Calculated properties

We ran DFT (r2SCAN) on the (210) surface of Zr5Pt2In4 (Pnnm) and found that its surface energy per unit area is 1.57 J/m^2.
When Gd3Si6N11 (P4bm) is calculated with DFT (r2SCAN) (remark: the magnetic order is undecided), the net magnetic moment μ is 0.35 Bohr magnetons per atom.
We ran DFT (r2SCAN) on Cd3In2Sn3O12 (cadmium indium tin oxide) (P21/m, no. 11) and found that its formation energy is -1.66 eV atom⁻¹.
We ran DFT (r2SCAN) on a neutral C monovacancy (v_C) in Ga3V3Ti2ScC3 (Cmc21, no. 36) and found that its net magnetic moment of the vacancy supercell relative to the pristine supercell is 3.06 Bohr magnetons.
When La5ON4(110) surface (I4/m, no. 87) is calculated with DFT-PBEsol, the surface energy per unit area is 0.89 J/m^2.
We ran DFT (r2SCAN) on Al5MgLu5SiO18 (P21, no. 4) and found that its modulus of rigidity is 129 GPa and its modulus of elasticity is 323 GPa.
When GdBa35Ge16O4 (P4/m, no. 83) is calculated with DFT (r2SCAN), the formation energy is -0.92 eV atom⁻¹.
We ran RPBE on a (001) slab of Mn2Co5Ir13 intermetallic (Cm, no. 8) and found that its E_ads(O) from RPBE is 0.58 eV, its E_ads(N) from RPBE is -0.40 eV and its nitrogen adsorption energy minus oxygen adsorption energy calculated with the RPBE functional is -0.98 eV.
When Ba2Cu2O3 (barium copper oxide) (C2/m, no. 12) is calculated with DFT (r2SCAN), the K0 is 52 GPa.
We ran hybrid DFT (HSE06) on CaSn2O5 (calcium tin oxide) (Cmcm, no. 63) and found that its formation energy is -1.99 eV atom⁻¹.
When the (110) surface of Hf15Ge16 (Cm) is calculated with the study of adsorption in HSE06+D4 (starting from r2SCAN's structures) (remark: on one of two sides that nearly tie), the adsorption energy ΔE_H calculated with HSE06+D4 is -0.34 eV and the E_ads(H) − E_ads(N) (HSE06+D4) is 0.77 eV.
We ran DFT (LDA) on Ti2HfMg2CN4 (R3m, no. 160) and found that its modulus of rigidity is 166 GPa and its modulus of elasticity is 400 GPa.
When ZnBeS2 (I-42d) is calculated with G0W0 with spin-orbit coupling, the calculated E_gap is 4.71 eV.
When IrS2 (iridium(IV) sulfide) (Pnma, no. 62) is calculated with HSE06 with spin-orbit coupling where it matters, at 300 K, the hole density-of-states effective mass (HSE06) is 3.70 m_0.
When LiTi2V3O12 (lithium titanium vanadium oxide) (Cmcm, no. 63) is calculated with DFT-PBEsol, the calculated minimum vertical gap between the valence and conduction bands is 2.32 eV.
When MgBaSbCl (R-3m, no. 166) is calculated with hybrid DFT (HSE06), the hole Fermi surface complexity factor (HSE06) is 2.5, the HSE06 hole effective mass along the lightest direction is 0.39 m_0, the minimum vertical separation between the two highest valence bands near the VBM (HSE06) is 0.23 eV, the assured HSE06 complexity factor for holes is 2.5 and the assured hole DOS mass mdh calculated with the HSE06 hybrid functional is 1.08 m_0.
When GaVP4O14 (P21, no. 4) is calculated with r2SCAN+rVV10, the net magnetic moment μ is 0.00 Bohr magnetons per atom.
When Mg4HgAl2Se8 (magnesium mercury aluminum selenide) (P2, no. 3) is calculated with the study of doping limits (r2SCAN, against HSE06's band edges), the p-type dopability limit above the valence band edge is 1.13 eV, the n-type pinning energy below the CBM is 0.72 eV and the lesser of the p-type doping limit above EV and the n-type doping limit below EC is 0.72 eV.
We ran DFT (r2SCAN) on Ca4ThGe3 (P-31m) and found that its net magnetic moment μ is 0.00 Bohr magnetons per atom.
We ran hybrid DFT (HSE06) on AlCuTeS (Cc, no. 9) and found that its calculated minimum vertical gap between the valence and conduction bands is 2.49 eV.
We ran hybrid DFT (HSE06) on CaSi2S5 (Cmce) and found that its calculated E_gap is 3.96 eV.
We ran DFT (r2SCAN) on CsCl-type IrSc(111) surface and found that its surface energy per unit area is 2.32 J/m^2.
When Mg5Tc2N8 (magnesium technetium nitride) (Pm, no. 6) is calculated with hybrid DFT (HSE06), the calculated E_gap is 2.90 eV.
We ran DFT (r2SCAN) on a (411) slab of Sr2InAlO5 (strontium indium aluminum oxide) (Ima2, no. 46) (remark: may be polar) and found that its surface energy per unit area is 1.35 J/m^2.